DFT results

Crystal & Space group & Case & Theory & Remark & Substitution energy [eV] \\
\hline
InGa7Se4S4 & Pm & Bi substituting for Se (site 3 of 4), 1 in 8 & DFT (LDA) & doubtful: it includes the strain energy of another functional's geometry & 2.2 \\
tetragonal AgRuY2C & P4/mmm & substitutional lanthanum impurity at the yttrium site, 1/12 substitution & DFT-HSE06 & - & 0.5 \\
GaAlAs2 & P3m1 & Sn substituting for Ga (site 1 of 3), 1 in 12 & DFT-r2SCAN & - & 1.6 \\
monoclinic WP2 & C2/m & substitutional bismuth impurity at the tungsten site, 1/12 substitution & DFT-r2SCAN & - & 5.4 \\